Computed values

Within r2SCAN-D4/SMD//B3LYP-D4, the Si-N cleavage reaction in silicon nitride wet etching by aqueous HF2⁻ (model cluster Si(NH2)2F-NH2) (3 extra explicit H2O, [etchant] = 1 M, associative pathway) (remark: this method missed its lab check) is found to have a reactant-complex free energy at 25 °C, referenced to the free reactants of 20.7 kJ/mol, a free energy of the Si–F bond-forming transition state TS1 relative to the isolated reactants at 25 °C of 31.2 kJ/mol, a free-energy difference at 25 °C (first intermediate, an adduct, minus separated reactants) of -39.5 kJ/mol, a ΔG(IM2) relative to isolated reactants (adduct, T = 25 °C) of -40.1 kJ/mol, a ΔG of TS2 vs. separated reactants (Si–N cleavage, 25 °C) of -15.0 kJ/mol and a G_rel of the product complex (25 °C, reference: infinitely separated reactants) of -78.6 kJ/mol.

Substitutional Sn on the Ge site in zinc-blende Si0.5Ge0.5 (space group F-43m) (an ordered alloy, charge 0, atom: Si with 3 Ge at 2.39 Å and 1 Sn at 2.54 Å, 2.5 Å from the defect) was studied in PBEsol ΔSCF on r2SCAN geometries (remark: such values missed their lab check; metastable, as the same atoms form a lower defect; one k-point can split like atoms by about 0.3 eV; the frozen core may make Si's shifts 10 to 20% too large), where its E_B(Si 2p) − E_B(Si 2p, perfect crystal) equals -0.15 eV.